Simulation summary

VZrS3Te (space group P3m1) by PBEsol+DMFT => maximum long-time d-shell magnetic moment in the paramagnetic phase 1.286 μ_B, largest instantaneous d-shell magnetic moment 2.151 μ_B, mass enhancement m*/m 2.373
rhombohedral Fe₃NiTa₂ (space group R-3m, No. 166) by PBEsol+DMFT => maximum long-time d-shell magnetic moment in the paramagnetic phase 0.852 μ_B, largest instantaneous d-shell magnetic moment 1.961 μ_B, mass enhancement m*/m 2.031
hexagonal CoMg₂Sn (space group P6₃/mmc, No. 194), +2% uniaxial strain along [11-20] by PBEsol+DMFT => maximum long-time d-shell magnetic moment in the paramagnetic phase 0.213 μ_B, largest instantaneous d-shell magnetic moment 1.322 μ_B, mass enhancement m*/m 1.381
orthorhombic IrMnMoSi (space group Imm2, No. 44) by PBEsol+DMFT => maximum long-time d-shell magnetic moment in the paramagnetic phase 2.693 μ_B, largest instantaneous d-shell magnetic moment 3.029 μ_B
gamma′-Co₄N, +2.4% biaxial strain in the (001) plane by PBEsol+DMFT => maximum long-time d-shell magnetic moment in the paramagnetic phase 1.792 μ_B, largest instantaneous d-shell magnetic moment 1.943 μ_B
Hf3TiSe5Te3 (space group P3m1), at 4 GPa by PBEsol+DMFT => maximum long-time d-shell magnetic moment in the paramagnetic phase 0.099 μ_B, largest instantaneous d-shell magnetic moment 1.508 μ_B, mass enhancement m*/m 1.064
hexagonal AuN₂SiTi₄ (space group P-6m2, No. 187) by PBEsol+DMFT => maximum long-time d-shell magnetic moment in the paramagnetic phase 0.097 μ_B, largest instantaneous d-shell magnetic moment 1.564 μ_B, mass enhancement m*/m 1.154
orthorhombic Au₂Ca₂CoNiP₄ (space group C222, No. 21) by PBEsol+DMFT => maximum long-time d-shell magnetic moment in the paramagnetic phase 0.855 μ_B, largest instantaneous d-shell magnetic moment 1.488 μ_B, mass enhancement m*/m 2.522
tetragonal PtRh₂Sc (space group P4/mmm, No. 123) by PBEsol+DMFT => maximum long-time d-shell magnetic moment in the paramagnetic phase 0.096 μ_B, largest instantaneous d-shell magnetic moment 1.231 μ_B, mass enhancement m*/m 1.109
monoclinic CHf₂N₂V (space group Cm, No. 8) by PBEsol+DMFT => maximum long-time d-shell magnetic moment in the paramagnetic phase 0.377 μ_B, largest instantaneous d-shell magnetic moment 1.736 μ_B, mass enhancement m*/m 1.231
MoNi3 (space group P63/mmc) by PBEsol+DMFT => maximum long-time d-shell magnetic moment in the paramagnetic phase 0.246 μ_B, largest instantaneous d-shell magnetic moment 1.801 μ_B, mass enhancement m*/m 1.337
NbW (space group Fd-3m) by PBEsol+DMFT => maximum long-time d-shell magnetic moment in the paramagnetic phase 0.084 μ_B, largest instantaneous d-shell magnetic moment 1.710 μ_B, mass enhancement m*/m 1.051
KRhSSe (space group R3m) by PBEsol+DMFT => maximum long-time d-shell magnetic moment in the paramagnetic phase 0.026 μ_B, largest instantaneous d-shell magnetic moment 1.162 μ_B
LaNi2P2 (space group I4/mmm), at 2.5 GPa by PBEsol+DMFT => maximum long-time d-shell magnetic moment in the paramagnetic phase 0.034 μ_B, largest instantaneous d-shell magnetic moment 0.980 μ_B, mass enhancement m*/m 1.173
rhombohedral MoS₂, +1% uniaxial strain along [0001] by PBEsol+DMFT => maximum long-time d-shell magnetic moment in the paramagnetic phase 0.000 μ_B, largest instantaneous d-shell magnetic moment 1.726 μ_B
monoclinic CoInO₄ (space group P2₁/c, No. 14) by PBEsol+DMFT => maximum long-time d-shell magnetic moment in the paramagnetic phase 1.777 μ_B, largest instantaneous d-shell magnetic moment 2.213 μ_B
monoclinic Fe₅Ga (space group C2/m, No. 12), +0.8% uniaxial strain along [010] by PBEsol+DMFT => maximum long-time d-shell magnetic moment in the paramagnetic phase 1.978 μ_B, largest instantaneous d-shell magnetic moment 2.434 μ_B
L12 Fe3Ga (space group Pm-3m) by PBEsol+DMFT => maximum long-time d-shell magnetic moment in the paramagnetic phase 1.786 μ_B, largest instantaneous d-shell magnetic moment 2.326 μ_B
tetragonal InV₂ (space group I4/mmm, No. 139) by PBEsol+DMFT => maximum long-time d-shell magnetic moment in the paramagnetic phase 0.268 μ_B, largest instantaneous d-shell magnetic moment 1.941 μ_B, mass enhancement m*/m 1.381
orthorhombic Al₃Fe₃PtRu₂Ti₃ (space group Imm2, No. 44) by PBEsol+DMFT => maximum long-time d-shell magnetic moment in the paramagnetic phase 0.314 μ_B, largest instantaneous d-shell magnetic moment 1.701 μ_B, mass enhancement m*/m 1.365
SrRh2Sn2 (space group Fmmm) by PBEsol+DMFT => maximum long-time d-shell magnetic moment in the paramagnetic phase 0.035 μ_B, largest instantaneous d-shell magnetic moment 1.139 μ_B, mass enhancement m*/m 1.067
bcc V, started as bcc by PBEsol+DMFT => maximum long-time d-shell magnetic moment in the paramagnetic phase 0.339 μ_B, largest instantaneous d-shell magnetic moment 1.934 μ_B, mass enhancement m*/m 1.359
monoclinic AlCl₆Rh (space group C2, No. 5) by PBEsol+DMFT => maximum long-time d-shell magnetic moment in the paramagnetic phase 0.054 μ_B, largest instantaneous d-shell magnetic moment 1.092 μ_B
CoNiCu (space group P3m1) by PBEsol+DMFT => maximum long-time d-shell magnetic moment in the paramagnetic phase 0.985 μ_B, largest instantaneous d-shell magnetic moment 1.655 μ_B, mass enhancement m*/m 2.449
Heusler Co₂GeTi, on the lattice of TiCo2Si by PBEsol+DMFT => maximum long-time d-shell magnetic moment in the paramagnetic phase 0.442 μ_B, largest instantaneous d-shell magnetic moment 1.414 μ_B, mass enhancement m*/m 1.776
orthorhombic GaNb (space group Cmcm, No. 63), -1.5% biaxial strain in the (010) plane by PBEsol+DMFT => maximum long-time d-shell magnetic moment in the paramagnetic phase 0.048 μ_B, largest instantaneous d-shell magnetic moment 1.730 μ_B, mass enhancement m*/m 1.108
hexagonal Ge₂V (space group P6₂22, No. 180), on the lattice of TiGe2 by PBEsol+DMFT => maximum long-time d-shell magnetic moment in the paramagnetic phase 0.426 μ_B, largest instantaneous d-shell magnetic moment 1.983 μ_B, mass enhancement m*/m 1.395
tetragonal NbTa₃W₂ (space group P4/mmm, No. 123) by PBEsol+DMFT => maximum long-time d-shell magnetic moment in the paramagnetic phase 0.144 μ_B, largest instantaneous d-shell magnetic moment 1.739 μ_B, mass enhancement m*/m 1.027
tetragonal BaLi₂O₄Ti (space group I-42m, No. 121) by PBEsol+DMFT => maximum long-time d-shell magnetic moment in the paramagnetic phase 0.028 μ_B, largest instantaneous d-shell magnetic moment 1.223 μ_B
orthorhombic MoNiRuW (space group Pmm2, No. 25) by PBEsol+DMFT => maximum long-time d-shell magnetic moment in the paramagnetic phase 0.114 μ_B, largest instantaneous d-shell magnetic moment 1.770 μ_B, mass enhancement m*/m 1.171
orthorhombic CNTi₂ (space group Pmma, No. 51) by PBEsol+DMFT => maximum long-time d-shell magnetic moment in the paramagnetic phase 0.094 μ_B, largest instantaneous d-shell magnetic moment 1.507 μ_B, mass enhancement m*/m 1.106
hexagonal GeNTi₂ (space group P6₃/mmc, No. 194) by PBEsol+DMFT => maximum long-time d-shell magnetic moment in the paramagnetic phase 0.101 μ_B, largest instantaneous d-shell magnetic moment 1.560 μ_B, mass enhancement m*/m 1.174